First-principles data

At the r²SCAN + SOC level, electrons as charge carriers in SrCaZnBi2 (Cmc21) (remark: The undoped crystal's own electrons and holes change the coefficient by 10 μV/K or more up to 10¹⁹ per cm³ at 300 K, up to 10²⁰ at 600 K and up to 10²⁰ at 900 K, and the second set's often at heavier doping and lower temperature too. Those values hang on the overlap, and on giving electrons and holes the same relaxation time. r2SCAN can close a real gap. HSE06 gives these bands no gap) shows a Seebeck coefficient at 900 K (doping 1e+18 per cm³) of -22 μV/K, a Seebeck coefficient at 900 K (doping 1e+19 per cm³) of -30 μV/K, a Seebeck coefficient at 900 K (doping 1e+20 per cm³) of -85 μV/K and a Seebeck coefficient at 900 K (doping 1e+21 per cm³) of -57 μV/K.
According to r²SCAN + SOC, electrons in Bi2SiO5 (Cmc21) has a Seebeck coefficient at 900 K (doping 1e+18 per cm³) of -615 μV/K, a Seebeck coefficient at 900 K (doping 1e+19 per cm³) of -417 μV/K, a Seebeck coefficient at 900 K (doping 1e+20 per cm³) of -222 μV/K and a Seebeck coefficient at 900 K (doping 1e+21 per cm³) of -54 μV/K.